Computed values

Q: What does PBEsol give for Ca₂Pd₂Ge in Fdd2, orthorhombic ((100) plane strained biaxially by +0.5%)?
A: The near-Fermi-level density of states (DOS, window half-width ≈ 0.2 eV) is 0.335 states/eV per atom, the E_strained − E_unstrained is 0.251 meV/atom and the half-trace of the in-plane stress tensor (compression negative) is 0.442 GPa.

Task: estimate the PBEsol result for delta-tungsten mononitride in P6̄m2, hexagonal.
Answer: near-Fermi-level density of states (DOS, window half-width ≈ 0.2 eV) 0.492 states/eV per atom, mean Fermi speed 7.380 10⁵ m/s, G_VRH 177.3 GPa, VRH Young's modulus 464.4 GPa, energy difference ΔE with respect to the wurtzite phase -64.76 meV/atom and isotropic Poisson ratio (VRH) 0.309
Measurements on WN (phase not stated) find a Young's modulus of 390 GPa (single crystal).

Task: estimate the PBEsol result for Si₃GeSn₂ in Imm2, orthorhombic.
Answer: near-Fermi-level density of states (DOS, window half-width ≈ 0.2 eV) 0.090 states/eV per atom

Q: What does PBE give for Pb₂HfSnSe₆ in P4/mmm, tetragonal (under 2.5 GPa pressure)?
A: The near-Fermi-level density of states (DOS, window half-width ≈ 0.2 eV) is 0.445 states/eV per atom.

Q: What does PBE give for MnPd₂Sb in Fm3̄m, cubic (at the lattice parameters of MnCo₂Sb)?
A: The near-Fermi-level density of states (DOS, window half-width ≈ 0.2 eV) is 0.431 states/eV per atom, the mean Fermi speed is 5.795 10⁵ m/s, the spin polarisation of the electronic states near the Fermi level is -14.68 %, the max. atomic spin moment ms is 3.559 μB, the direction-averaged Drude plasma frequency is 6.126 eV and the ⟨ρλ⟩ (orientational average) is 10.05 10⁻¹⁶ Ω m².

Task: estimate the rSCAN result for SbCrN in P4/nmm, tetragonal.
Answer: near-Fermi-level density of states (DOS, window half-width ≈ 0.2 eV) 0.497 states/eV per atom, spin polarisation of the electronic states near the Fermi level 22.47 % and max. atomic spin moment ms 0.605 μB

Q: What does LAK give for ThIr₂Si₂ in P4/nmm, tetragonal ((001) plane strained biaxially by +3%)?
A: The near-Fermi-level density of states (DOS, window half-width ≈ 0.2 eV) is 0.423 states/eV per atom.

Task: estimate the PBE+D3(BJ) result for SnHgSeTe in Pmm2, orthorhombic (uniaxial strain ∥ [010]: +3%).
Answer: near-Fermi-level density of states (DOS, window half-width ≈ 0.2 eV) 0.253 states/eV per atom, mean Fermi speed 7.253 10⁵ m/s, E_strained − E_unstrained 6.012 meV/atom and stress along the uniaxial loading direction (positive for tension) 2.336 GPa

Task: estimate the r²SCAN result for In4N2PSb in Cm.
Answer: near-Fermi-level density of states (DOS, window half-width ≈ 0.2 eV) 0.160 states/eV per atom

Q: What does PBEsol give for CuO2 in Cmcm?
A: The near-Fermi-level density of states (DOS, window half-width ≈ 0.2 eV) is 0.972 states/eV per atom.

Task: estimate the AM05 result for Mo6GaAs in Pm-3.
Answer: near-Fermi-level density of states (DOS, window half-width ≈ 0.2 eV) 0.465 states/eV per atom

Q: What does PBE give for CoPd in P3m1 (-2.4% uniaxial strain along [0001])?
A: The near-Fermi-level density of states (DOS, window half-width ≈ 0.2 eV) is 1.014 states/eV per atom, the spin polarisation of the electronic states near the Fermi level is -71.10 %, the max. atomic spin moment ms is 2.040 μB, the E_strained − E_unstrained is 5.973 meV/atom and the stress along the uniaxial loading direction (positive for tension) is -6.216 GPa.
In the lab, unstrained CoPd (phase not stated) shows an ordered moment of 2 μB (for Co, neutron diffraction).

Q: What does PBE give for Ti₂NbCN₂ in P3̄m1, trigonal ((0001) plane strained biaxially by -4.5%, remaining dimensions unchanged) (remark: doubtful: the k-mesh, or the interpolation on it, may be too coarse)?
A: The near-Fermi-level density of states (DOS, window half-width ≈ 0.2 eV) is 0.337 states/eV per atom.

Task: estimate the LDA result for Mg₆AlSn in P6̄m2, hexagonal.
Answer: near-Fermi-level density of states (DOS, window half-width ≈ 0.2 eV) 0.353 states/eV per atom

Q: What does optB88-vdW+U give for HfNbSnO₆ in Imm2, orthorhombic?
A: The near-Fermi-level density of states (DOS, window half-width ≈ 0.2 eV) is 0.146 states/eV per atom.

Task: estimate the PBE+D3(BJ) result for vanadium(IV) selenide in R3m, rhombohedral.
Answer: near-Fermi-level density of states (DOS, window half-width ≈ 0.2 eV) 0.442 states/eV per atom, mean Fermi speed 2.232 10⁵ m/s, spin polarisation of the electronic states near the Fermi level -40.31 %, max. atomic spin moment ms 0.818 μB, direction-averaged Drude plasma frequency 2.055 eV and in-plane Drude plasma frequency 2.263 eV